DFT results

Boltzmann equation in PET-MAD, on a structure that the potential relaxed and DFT didn't gives Sn2HgCaO6 (space group P21/m, no. 11) (temperature: 300) an average lattice thermal conductivity at room temperature from the Boltzmann transport equation with a machine-learned potential of 3.54 W/m-K, a lattice thermal conductivity (LTC) along the highest-LTC direction, MLFF-based BTE, 300 K of 4.24 W/m-K, a lowest directional lattice thermal conductivity at room temperature from the Boltzmann transport equation with a machine-learning interatomic potential of 3.00 W/m-K, a highest-to-lowest directional ratio of lattice thermal conductivity κ_l at room temperature obtained by solving the BTE with a machine learning potential (MLP) of 1.41, an average lattice thermal conductivity without isotope scattering at room temperature from the Boltzmann transport equation with a machine-learned interatomic potential of 3.57 W/m-K and a mean frequency-normalised phonon linewidth at room temperature from MLIP-based Boltzmann transport of 2.2 %.

Boltzmann equation in PET-MAD, on a structure that the potential relaxed and DFT didn't gives LaSrNaI6 (space group P-31c, no. 163) (temperature: 300) an average lattice thermal conductivity at room temperature from the Boltzmann transport equation with a machine-learned potential of 0.40 W/m-K, a lattice thermal conductivity (LTC) along the highest-LTC direction, MLFF-based BTE, 300 K of 0.41 W/m-K, a lowest directional lattice thermal conductivity at room temperature from the Boltzmann transport equation with a machine-learning interatomic potential of 0.40 W/m-K, a highest-to-lowest directional ratio of lattice thermal conductivity κ_l at room temperature obtained by solving the BTE with a machine learning potential (MLP) of 1.03, an average lattice thermal conductivity without isotope scattering at room temperature from the Boltzmann transport equation with a machine-learned interatomic potential of 0.40 W/m-K and a mean frequency-normalised phonon linewidth at room temperature from MLIP-based Boltzmann transport of 6.5 %.